| crystal | symmetry | system | functional | remark | result |
|---|---|---|---|---|---|
| Zr5Si3(10-10) contact to MoO3(100) | - | - | r2SCAN+rVV10 with HSE06 band edges | this method failed a lab check: a barrier's change between two metals on one substrate | electron barrier 0.172 eV; hole barrier 3.03 eV |
| PrH2(111)/PtSi(011) | - | - | r2SCAN+rVV10 | - | work of separation 2.09 J/m²; shortest distance across 1.67 Å; contact potential -2.10 eV |
| Ti2C(111)/Ag2SeO4(001) | - | - | r2SCAN+rVV10 | this method failed a lab check: work of separation | work of separation 6.31 J/m² |
| MoSSe/WS2 van der Waals heterostructure | - | - | r2SCAN+rVV10 with HSE06 band edges | this method failed a lab check: barrier for holes | hole barrier from the lower sheet into the upper -0.243 eV |
| Pb3Tc on amorphous HfO2 | - | - | r2SCAN meta-GGA | a learned potential made the glass | work function of the parted electrode 3.91 eV; unrelaxed work of separation 0.263 J/m² |
| Aurivillius-phase Nb2Bi2SrO9 | Cmc21 | partner: Ag(001), face: (1 0 0) | r2SCAN+rVV10 | - | work of adhesion to Ag(001) by r2SCAN+rVV10 0.90 J/m² |
| Fm-3m TiN(100) on R-3m RbHoSe2(10-14), fit 2 | - | - | r2SCAN+rVV10 | this method failed a lab check: work of separation | work of separation 0.757 J/m² |
| BaWO4(001)/GaAs(100) | - | - | r2SCAN+rVV10 | - | work of separation 0.764 J/m²; shortest distance across 2.12 Å; interface dipole -1.40 eV |